Computed values

Task: estimate the PET-OMat-S (machine-learned potential) result for a two-dimensional crystal of Bi<sub>6</sub>Te<sub>5</sub>SSe<sub>3</sub> (remark: doubtful: the cell and its end members may not have kept one structure).
Answer: alloy formation energy referenced to the corresponding Bi<sub>2</sub>Te<sub>2</sub>Se and Bi<sub>2</sub>S<sub>2</sub>Se sheets 7.764 meV per atom

Task: estimate the r2SCAN+D3(BJ) result for a two-dimensional crystal of Bi<sub>6</sub>TeS<sub>5</sub>Se<sub>3</sub> (remark: doubtful: it includes the strain energy of another functional's geometry).
Answer: alloy formation energy referenced to the corresponding Bi<sub>2</sub>Te<sub>2</sub>Se and Bi<sub>2</sub>S<sub>2</sub>Se sheets -8.632 meV per atom

Task: estimate the r2SCAN+D3(BJ) result for a sheet of Bi2TeSSe (remark: doubtful: it includes the strain energy of another functional's geometry).
Answer: alloy formation energy referenced to the corresponding Bi<sub>2</sub>Te<sub>2</sub>Se and Bi<sub>2</sub>S<sub>2</sub>Se sheets 34.84 meV per atom